First-principles data

| formula | symmetry | system | theory | remark | result |
|---|---|---|---|---|---|
| (0001) surface of α-Al2O3, hydroxylated with 15.3 bridging OH per nm² | - | reaction O-H* + O-W(NtBu)2(NMe2)* → (O)2W(NtBu)2* + HNMe2 (later ligand exchange; following O-H* + W(NtBu)2(NMe2)2 → O-W(NtBu)2(NMe2)* + HNMe2; the grafted W is bonded to one O and two OH of the surface), lateral cell size 1.37 nm² | HSE06-D3(BJ)//r2SCAN+rVV10 | - | calculated initial band gap Eg of the thin slab with its surface states 4.10 eV; vacuum-referenced highest occupied level of the unreacted slab -5.02 eV; vacuum-aligned lowest empty level of the slab before the surface reaction -0.92 eV; calculated thin-slab Eg at the TS including surface states 4.66 eV |
| H_i point defect near the interface of a-La2O3 on a-SiO2 | - | 2.4 Å from interface 1 in a-SiO2, bonded to 1 O for q = +1 and to 1 Si for q = -1 | HISS | one site in one model; a metastable level in HSE06; includes a wider rearrangement of the stack; not converged with the cell's size; the same calculation in HSE06 missed its lab check | Et − Ev (0/-1), a-La2O3 2.15 eV |
| the reaction WCl5(g) + 5/2 SiH4(g) → W(s) + 5/2 SiCl2(g) + 5 H2(g) | - | - | CCSD(T) with measured sublimation enthalpies | - | ΔH_298K for the reaction -0.19 eV |
| Pca2₁ HfO2 with 12.5% Tb on cation sites, compensated by vacancies on 3.12% of O sites | - | all stresses relaxed to zero, one SQS model Hf28Tb4O62, homogeneous (not domain-wall) switching with polar and spacer layers swapped | LDA | not checked against measurements | ferroelectric switching barrier 47.8 meV per formula unit; ΔE between final and initial polarization states, E_final − E_initial, with dopants kept on their original sites 45.9 meV per formula unit; half the switched polarization along c 43.3 μC/cm2 |
| RuAl(110) with 1.0 Cl per nm² on its terrace | - | etch step *RuCl2 + *Cl → RuCl3(g) (the Ru is an adatom, and takes Cl from the terrace), 1.00 nm² cell | transition-state theory on RPBE//r2SCAN+rVV10 | not checked against measurements; its electronic state is in doubt; r2SCAN+rVV10's magnetism here may be an artefact; the products lie above the transition state | log10(k/s⁻¹) for barrier crossing at 25 °C 2.3; log10(k/s⁻¹) for barrier crossing at 250 °C 6.9; log10(k/s⁻¹) for barrier crossing at 600 °C 9.4 |
| otherwise clean Si(111)-2×2 with adatoms | - | loss peak (mostly the Si-H stretch of SiH bonded to four Si) in the infrared difference spectrum (after less before, reacting groups only, field normal to the surface, 20 cm-1 line width) of the step H* + H* → H2(g) (at an adatom and the nearest rest atom (Si-H and Ge-H)), A_cell = 1.5 nm² | r2SCAN+rVV10 | the product may have lower forms | vibrational frequency in the harmonic approximation 2121 1/cm |
| clean In0.5Ga0.5As(110) | - | intact adsorbed aniline, 0.69 nm⁻² coverage | r2SCAN on r2SCAN+rVV10 geometries | the alloy is an ordered stand-in | ΔE_vac relative to the adsorbate-free surface -0.72 eV |
| Ru substituting for Ni at the (101) twin boundary in MnP-type NiSi | - | 1.98 solute atoms per nm² | LAK + Landauer transport | the same calculation in r2SCAN missed its lab check on pure metals' clean boundaries; a lower structure may exist; the solute hardly binds there; the solute's site lies off the boundary plane; may not be converged | solute-induced increase in specific grain boundary resistance 1.01 fΩ m²; RA product 2.77 fΩ m²; ⟨R⟩, average electron reflection probability 63.1 %; ballistic Landauer conductance per unit area 0.2283 ×10¹⁵ S/m² |
| amorphous Ga2O3 | - | O atom (neighbours Ga at 1.87 Å (which has 4 O), Ga at 1.90 Å (5 O), Ga at 1.96 Å (4 O); 2.37 Å from the defect) at interstitial H (charge -1; as H on metal; nearest metals Ga at 1.7 Å, Ga at 1.9 Å, Ga at 2.8 Å, Ga at 3.2 Å and Ga at 3.3 Å) | r2SCAN ΔSCF | not checked against measurements; a learned potential made the glass; usually not the lowest form at this charge; without the cell's charged background, about 0.2 eV higher per unit of positive charge | O 1s XPS binding energy shift vs. the mean over O atoms in the defect-free film -0.93 eV |
| zircon (O4SiZr) | - | P_Si-F_O pair, lowest-energy configuration for each charge state | DD-r2SCAN | the pair may not be bound; not checked against measurements | lowest of the three principal elastic dipole components, charge +2, Fermi level pinned to the VBM (positive = lattice dilation) -0.2 eV; median eigenvalue of Pij for q = +2 and EF = Ev (positive = lattice expansion) 0.1 eV; largest principal value of the elastic dipole tensor in charge state +2 with the Fermi level at the VBM (positive for lattice expansion) 4.9 eV |
| Si–N bond cleavage by aqueous H2PO4⁻ in the silicon nitride cluster model SiH(OH)2-NHSiH3 | - | explicit solvation by 3 further H2O, 1 mol dm⁻³ etchant, associative mechanism as an alternative to the lowest route found | ωB97M-V/SMD//B3LYP-D4 | this method missed its lab check; rough, as a constrained structure stands in for a saddle; ωB97M-V's Si-N barriers are far below those from measured etch rates | Gibbs energy of activation at 25 °C taken as the largest increase from the reactants or any preceding minimum 63.7 kJ mol⁻¹ |
| AlRh | Pm-3m, cubic | Pd_Al defect | RPBE on r2SCAN geometries | not checked against measurements; may not be converged with the cell's size | solution energy of Pd relative to bulk Pd and bulk Al 1.76 eV |
| bulk solid phase of NiF2 | P42/mnm | etch reaction NiF2(s) + 2 H(Me2amd)(g) → Ni(Me2amd)2(g) + 2 HF(g) (Me2amd = N,N'-dimethylacetamidinate) | ωB97M-V//r2SCAN+rVV10 | only r2SCAN+rVV10 has a lab check's verdict | overall reaction energy per atom removed 2.93 eV |
| solid Zn4(OCH2tBu)4(Et)4 | - | molecular crystal, sp. gr. P42/n, Z(primitive) = 2 | r2SCAN-D4//rev-vdW-DF2 | the same calculation in rev-vdW-DF2 missed its lab check on differences between like compounds; melting and decomposition are ignored; this method overstates metal-organics' vapor pressures, on average over tenfold; a very soft mode may overstate the entropy and pressure | log10(p_vap/Pa) at 175 °C 0.9 |
| amorphous In-Zn oxide (In:Zn = 5:1) | - | O atom (bonded to 2 In and 2 Zn; 3.09 Å from the defect) at an O vacancy holding two H (charge +2; as one H on metal and a hydroxyl; the missing O was bonded to 2 In and 1 Zn; nearest metals Zn at 1.8 Å, In at 2.2 Å, In at 2.5 Å, In at 3.4 Å and In at 3.4 Å) | HSE06 on r2SCAN geometries | such values missed their lab check; a learned potential made the glass; the sign means little, as η is near 1 | ¹⁷O QCC (C_Q) 1.54 MHz |
| Be-doped InAlP2 (P-4m2, 1.4×10²¹ cm⁻³, 12.5% of Al sites substituted) | - | ordered alloy, periodically repeated neutral dopants, lattice constants fixed at the undoped r2SCAN values, no SOC | HSE06 on r2SCAN geometries | not checked against measurements | E_VBM − EF (pristine host, rigid bands, equal hole concentration) 0.306 eV; D(EF) for rigid bands of the pure host at matched hole density 9e+21 per eV per cm³ |